First-principles data

With HSE06, we obtain for O-deficient site (V_O) with 2 H added, close to the a-Al$_{2}$O$_{3}$/a-InGaZn$_{4}$O$_{7}$ interface (within non-crystalline InGaZn$_{4}$O$_{7}$, 1.0 Å from interface no. 1) (remark: one site in one model; the glass itself may hold the carrier; the passivant doesn't stay bonded at the defect; this method missed its lab check) a (+4/+2) charge transition level above the a-InGaZn$_{4}$O$_{7}$ VBM of 2.32 eV. Calculations on a Zn vacancy plus added H near the amorphous HfO$_{2}$/amorphous InGaZn$_{4}$O$_{7}$ interface (within non-crystalline InGaZn$_{4}$O$_{7}$, 2.2 Å from interface no. 1) with r2SCAN (remark: one site in one model; a metastable level in HSE06; the glass itself may hold the carrier; the passivant doesn't stay bonded at the defect; the defect moves or rebonds away from this site; includes a wider rearrangement of the stack; its depth differs with its charge; the same calculation in HSE06 missed its lab check) yield a (+1/-1) charge transition level above the a-InGaZn$_{4}$O$_{7}$ VBM of 0.34 eV.